DFT results

Formula, System, Method, Remark, Quadrupole coupling C_Q of ⁷¹Ga [MHz], Field-gradient asymmetry η
amorphous InGaZnO4 of low density (4.75 g/cm³), "Ga atom (neighbours O at 1.81, 1.89 and 1.97 Å; H at 1.53 Å; nearest metal In at 3.09 Å; 1.53 Å from the defect) at interstitial H (charge -1; as H on metal; nearest metals Ga at 1.5 Å, Ga at 3.2 Å and In at 4.0 Å)", HSE06 on r2SCAN geometries, such values missed their lab check; a learned potential made the glass; usually not the lowest form at this charge, -38.2, 0.73